Experimentally, Fe0.5Ni0.5 (alloy, Fm-3m) has an ordered moment of 2.6 μB (for Fe, neutron diffraction and magnetometry). When NiFe (R-3m) is calculated with DFT-PBEsol, the DOS near EF (about ±0.2 eV) is 0.908 states/eV per atom, the average Fermi velocity is 3.495 10⁵ m/s, the spin polarization near the Fermi level is -46.20 %, the highest spin moment of any atom is 2.399 μ_B, the polarization-averaged intraband plasma energy is 6.094 eV and the ωp (basal plane) is 6.375 eV.

Measurements on Pt3Fe (Pm-3m) find an ordered moment of 3.3 μB (Cu3Au type, for Fe, atomically ordered, neutron diffraction). When L12 Pt3Fe (Pm-3m) is calculated with DFT (LDA) (remark: not the ground state), the DOS near EF (about ±0.2 eV) is 1.259 states/eV per atom, the average Fermi velocity is 2.904 10⁵ m/s, the spin polarization near the Fermi level is -38.74 % and the highest spin moment of any atom is 2.968 μ_B.

When CdSnSe2 (P4mm) is calculated with DFT-r2SCAN, the DOS near EF (about ±0.2 eV) is 0.140 states/eV per atom.

When TiMoC2 (R-3m) (+2.4% strain along [0001], no Poisson relaxation) is calculated with DFT-r2SCAN, the DOS near EF (about ±0.2 eV) is 0.319 states/eV per atom, the average Fermi velocity is 5.251 10⁵ m/s, the ΔE vs. the undeformed cell is 10.09 meV atom⁻¹ and the uniaxial stress (tension positive) is 13.18 GPa.

We ran AM05 on Ta3Mn3Sn2 (P-6m2) and found that its DOS near EF (about ±0.2 eV) is 0.848 states/eV per atom, its spin polarization near the Fermi level is -15.69 % and its highest spin moment of any atom is 1.808 μ_B.

When WZrSe2Te2 (P3m1) (on the lattice of WMoSe2Te2) is calculated with DFT-PBEsol, the DOS near EF (about ±0.2 eV) is 0.490 states/eV per atom.

We ran PBE+D3(BJ) on Nb2O3Se (P3m1) and found that its DOS near EF (about ±0.2 eV) is 1.008 states/eV per atom.

When PtAg (Pm) is calculated with DFT-PBEsol, the DOS near EF (about ±0.2 eV) is 0.596 states/eV per atom.

We ran r2SCAN+SOC on delta-TaN and found that its DOS near EF (about ±0.2 eV) is 0.397 states/eV per atom.

We ran DFT-PBE on RuB4 (Pnnm) (uniaxially strained by -1.2% along [100]) and found that its DOS near EF (about ±0.2 eV) is 0.221 states/eV per atom, its ΔE vs. the undeformed cell is 0.864 meV atom⁻¹ and its uniaxial stress (tension positive) is -3.156 GPa.

When BiSbTe3 (R3m) (at 6 GPa) is calculated with rev-vdW-DF2 (remark: doubtful: the k-mesh, or the interpolation on it, may be too coarse), the DOS near EF (about ±0.2 eV) is 0.438 states/eV per atom.

We ran SCAN on CdSnS2 (P4mm) (remark: doubtful) and found that its DOS near EF (about ±0.2 eV) is 0.071 states/eV per atom.

When MoReS3Te (P3m1) (at 2 GPa) is calculated with DFT (LDA), the DOS near EF (about ±0.2 eV) is 0.560 states/eV per atom and the highest spin moment of any atom is 0.005 μ_B.

We ran DFT-PBEsol on NaSn2As2 (R-3m) (+0.5% biaxial strain in the (0001) plane) and found that its DOS near EF (about ±0.2 eV) is 0.328 states/eV per atom, its ΔE vs. the undeformed cell is 0.421 meV atom⁻¹ and its mean in-plane normal stress in the tension-positive convention is 0.516 GPa.

We ran DFT-PBE on Co2Pd (P-6m2) and found that its DOS near EF (about ±0.2 eV) is 0.926 states/eV per atom, its spin polarization near the Fermi level is -68.92 % and its highest spin moment of any atom is 1.909 μ_B.

When TiMo (Cmmm) (+1% strain along [010], no Poisson relaxation) is calculated with SCAN, the DOS near EF (about ±0.2 eV) is 1.145 states/eV per atom and the average Fermi velocity is 4.466 10⁵ m/s.

We ran AM05 on NbP (Fm-3m) (remark: doubtful) and found that its DOS near EF (about ±0.2 eV) is 0.713 states/eV per atom and its average Fermi velocity is 6.867 10⁵ m/s.

We ran LAK on GeSi3C3Sn (Cm) ((100) biaxial strain, ε∥ = +1%, ε⊥ = 0) and found that its DOS near EF (about ±0.2 eV) is 0.039 states/eV per atom.

We ran WC on VH (Fm-3m) (using the NiH cell parameters) and found that its DOS near EF (about ±0.2 eV) is 0.698 states/eV per atom and its average Fermi velocity is 3.563 10⁵ m/s.

When RuNbO4 (I-4m2) is calculated with DFT-PBEsol, the DOS near EF (about ±0.2 eV) is 0.585 states/eV per atom.

We ran DFT-r2SCAN on VNbCO (R3m) and found that its DOS near EF (about ±0.2 eV) is 0.443 states/eV per atom and its average Fermi velocity is 4.548 10⁵ m/s.

We ran rSCAN on GeInSbSe4 (I-4m2) (remark: doubtful) and found that its DOS near EF (about ±0.2 eV) is 0.115 states/eV per atom.

We ran AM05 on Mo (Im-3m) and found that its DOS near EF (about ±0.2 eV) is 0.606 states/eV per atom and its average Fermi velocity is 8.108 10⁵ m/s.

We ran DFT-PBE on LaTaTe (P4/nmm) (at 8 GPa) and found that its DOS near EF (about ±0.2 eV) is 1.441 states/eV per atom.